Calculated properties

- GeAsS (Pnna, No. 52): r²SCAN+rVV10 magnitude of CQ(S) 26.7 MHz, highest S NQR frequency 13.8 MHz
- LaAg3Ga2 (C2/m, No. 12): r2SCAN meta-GGA minimum Ga–Ga interatomic distance 2.43 Å, nearest-neighbour bond length d(Ag–Ga) 2.60 Å, nearest-neighbour bond length d(La–Ga) 3.22 Å
- Ag3BiCd2O6 (C2/m, No. 12): r2SCAN meta-GGA bulk modulus K 103 GPa
- C6H16Cl2GeN8 (C2/c, No. 15): r²SCAN+rVV10 volume 9.6 A^3/atom
- C4H12Cl4Se2Te (P21/c, No. 14): r²SCAN+rVV10 effective mass of holes in the b direction 0.57 m_0, mh* (11° from a*) 0.71 m_0, hole effective mass at 11° from the c axis 8.5 m_0
- Zr6ZnGa (Pm-3, No. 200): r2SCAN meta-GGA optical absorption per unit volume of a small spherical particle in water between 400 and 700 nm 14 μm²/μm³, optical absorption per unit volume of a small spherical particle in water between 700 and 1350 nm 3.5 μm²/μm³
- K3Sr2UTe6 (C2/m, No. 12): r²SCAN+rVV10 absolute value of the spin moment μS at the U site (SOC included) 1.52 Bohr magnetons
- CsMo2O2(PO4)(P2O7) (P2/c, No. 13): r²SCAN+U ΔE to next VB (same spin) 0.00 eV
- UTaO5 (P2221, No. 17): HSE06 hybrid DFT calculated Eg 3.18 eV
- BaCdGeS4 (Fdd2, No. 43): r²SCAN+rVV10 electron band mass 1.30 m_0
- YPd2In (P63/mmc): r2SCAN meta-GGA real part of the relative permittivity at 633 nm -4.8, imaginary part of the dielectric constant at a wavelength of 633 nm 6.3
- YAgSe2 (R-3m): r²SCAN with spin–orbit coupling valence-band spin-splitting energy 0.00 meV, valence-band linear Rashba/Dresselhaus spin-splitting coefficient 0.00 eV Å, CB spin splitting 0.00 meV, SOC-induced spin-splitting parameter α (conduction band) 0.00 eV Å
- Tl2MgSiS4 (I-42m, No. 121): r2SCAN meta-GGA nearest-neighbour bond length d(Si–S) 2.15 Å, nearest-neighbour bond length d(Mg–S) 2.48 Å, minimum Tl–Tl interatomic distance 3.15 Å
- CsNa2TlCl6 (R3, No. 146): r²SCAN+rVV10 ab-plane hole mass 3.8 m_0
- NbVPd14 (P4/mmm, No. 123): r2SCAN meta-GGA average Nb Bader charge 1.58 e, average V Bader charge 1.33 e, average Pd Bader charge -0.21 e
- Ni4Ga3Si (R3, No. 146): r2SCAN meta-GGA stiffness matrix element C15 -8.7 GPa